PbS [P6_3/mmc] by PBE => CBM effective mass 0.28 m_0 [experiment: PbS (Fm-3m): electron mass 0.16 m_e (300 K, n-type, 1-17e17 cm-3, apparent Faraday mass assuming spherical energy surfaces, Faraday rotation)]
PbSnSSe [Pm] by LDA => CBM effective mass 0.16 m_0
Ba2TiSnO6 [P4/mmm], under biaxial strain of +3% in the (001) plane by PBEsol (remark: doubtful: the result may have an error that comes from the set-up or the analysis) => CBM effective mass 0.42 m_0
AlTaO4 [P-4m2] by r2SCAN (remark: doubtful) => CBM effective mass 0.84 m_0
AlAs, sheared by +1.5% between the [001] and [110] axes by mBJ (remark: doubtful) => CBM effective mass 0.36 m_0 [experiment: unstrained AlAs (F-43m): electron mass 0.71 m_e (density-of-states, X minimum)]
θ-Al2O3 [C2/m], uniaxially strained by +1.5% along [010] by PBE => CBM effective mass 0.36 m_0
Na4PbO4 [P-1], lattice parameters set to Na4SnO4 values by PBE+D3(BJ) => CBM effective mass 0.38 m_0
LuTa3O9 [P2_1/m], -2.25% biaxial (100) strain at constant perpendicular cell length by PBEsol (remark: doubtful) => CBM effective mass 1.68 m_0
MoSeTe [P-6m2], +2.25% biaxial strain in the (0001) plane, other dimensions held by LDA (remark: doubtful: the gap is so narrow that the bands may be inverted) => CBM effective mass 0.62 m_0
α-alane (AlH3), uniaxially strained by -2% along [0001] by r2SCAN => CBM effective mass 0.33 m_0
KLaZr2O6 [Pmma] by TPSS => CBM effective mass 0.70 m_0
Al5GaN6 [P31m] by PBEsol => CBM effective mass 0.29 m_0
AlBN2 [P3m1], under biaxial strain of +1.5% in the (0001) plane by PBEsol => CBM effective mass 0.89 m_0
MgHgZnTe3 [Cm] by PBEsol+D3 => CBM effective mass 0.08 m_0
Sc2GaAlO6 [Cm], under biaxial strain of +2.4% in the (100) plane by PBEsol => CBM effective mass 0.45 m_0
Sc2GeSb2S7 [P-3m1] by LDA (remark: doubtful) => CBM effective mass 0.45 m_0
SiGeN2O [P21] by r2SCAN => CBM effective mass 0.42 m_0
ScBi2GaO6 [R3] by PBEsol => CBM effective mass 0.63 m_0
ZrTi3O8 [C222], uniaxially strained by +3% along [001] by GFN1-xTB (tight binding) (remark: doubtful) => CBM effective mass 1.31 m_0
antifluorite Mg2Sn, under an applied pressure of 4.5 GPa by r2SCAN => CBM effective mass 0.23 m_0 [experiment: Mg2Sn (antifluorite, Fm-3m) at ambient pressure: electron mass 0.37 m_e (density-of-states)]
CdZnSn2O6 [R3], -2.4% biaxial (0001) strain at constant perpendicular cell length by PBE => CBM effective mass 0.19 m_0
GeTiO4 [P-421m], -0.8% biaxial strain in the (001) plane by PBE => CBM effective mass 1.46 m_0
SnSiO4 [P2], +2.4% biaxial (100) strain at constant perpendicular cell length by vdW-DF-cx => CBM effective mass 0.49 m_0
Li2TaNbO6 [C2/c] by PBE (remark: doubtful) => CBM effective mass 3.01 m_0
InGa5P3As3 [Cm], under biaxial strain of -1.5% in the (001) plane by PBEsol+D3(BJ) => CBM effective mass 0.10 m_0
NaLaHf2O6 [I-42m] by LDA => CBM effective mass 1.18 m_0
Pb2SSe [P-4m2] by PBEsol => CBM effective mass 0.45 m_0
Nb2GeO6 [P-3m1] by PBEsol (remark: doubtful) => CBM effective mass 1.29 m_0
calomel (HgCl), under biaxial strain of +2% in the (100) plane by r2SCAN+D3(BJ) => CBM effective mass 0.76 m_0
Cd3SeTe2 [P3m1] by PBE (remark: doubtful: the gap is so narrow that the bands may be inverted) => CBM effective mass 0.04 m_0
Mg3NiO4 [Pm-3m] by PBEsol => CBM effective mass 1.28 m_0
ZrTeO4 [Cmmm] by PBE => CBM effective mass 0.43 m_0